compound, theory, remark, diffusion barrier of the Ta_RuV_Ru pair along [0001] [eV], activation energy for migration of the Ta interstitial or interstitialcy along [0001] [eV], activation energy for migration of the Ta interstitial or interstitialcy along [45̄10] [eV]
Ta diffusion along the Σ7 (21-30)[0001] symmetric tilt grain boundary in hcp Ru, RPBE, the same calculation in r2SCAN missed its lab check; may depend on the cell's width, 2.18, 2.16, 3.91